Computed values

## rutile HfO₂
DFT-PBE results
energy relative to the Pca21 structure: -2.12 meV/atom

## rutile-type ZrO₂
DFT-PBE results
energy relative to the Pca21 structure: 19.03 meV/atom